Simulation summary

| Crystal | System | Functional | Computed smallest direct gap [eV] |
|---|---|---|---|
| cubic perovskite potassium cadmium fluoride | at 12 GPa | GLLB-SC | 8.773 |